First-principles data

Nb5Mo4Al (P4/mmm) was studied in r2SCAN, where its lattice constant a equals 3.261 Å, its unit-cell parameter c equals 15.74 Å, its ρ equals 8.683 g/cm^3, its average nearest-neighbor distance equals 2.770 Å and its shortest nearest-neighbor distance equals 2.734 Å.